| Formula | Case | Theory | Result |
|---|---|---|---|
| [Ce(NO3)(H2O)8]³⁺(aq) | tricapped trigonal prismatic, singlet, ligand bound by 1 O; ligand, in any protonation state: nitrate | ωB97M-V/SMD//B3LYP-D4 with no outer waters | HOMO energy -11.012 eV; LUMO energy (may be a diffuse state) -3.531 eV; continuum solvation energy -1983.7 kJ/mol; dipole moment (about the center of mass) 27.25 D |
| aqueous [WF2(OH)2(H2O)2] | distorted octahedral, triplet | ωB97M-V/SMD//B3LYP-D4 with no outer waters | HOMO energy -7.375 eV; LUMO energy (may be a diffuse state) 0.611 eV; continuum solvation energy -208.0 kJ/mol; dipole moment 16.77 D |
| [Zn(C4H13N3)(H2O)3]2+ cation in aqueous media | octahedral, singlet, ligand bound by 3 amine N; ligand, in any protonation state: diethylenetriamine | ωB97M-V/SMD//B3LYP-D4 with no outer waters | HOMO energy -9.640 eV; LUMO energy (may be a diffuse state) 0.405 eV; continuum solvation energy -804.6 kJ/mol; dipole moment (about the center of mass) 6.65 D |
| aqueous [RuO2(C2H3O2)(OH)(H2O)] | trigonal bipyramidal, triplet, ligand bound by 1 carboxyl O; ligand, in any protonation state: acetate | ωB97M-V/SMD//B3LYP-D4 with no outer waters | HOMO energy -10.297 eV; LUMO energy (may be a diffuse state) -2.124 eV; continuum solvation energy -83.5 kJ/mol; dipole moment 4.77 D |
| [HfF4(H2O)4](aq) | dodecahedral, S = 0 | ωB97M-V/SMD//B3LYP-D4 with no outer waters | HOMO energy -11.890 eV; LUMO energy (may be a diffuse state) 0.645 eV; continuum solvation energy -143.8 kJ/mol; dipole moment 4.36 D |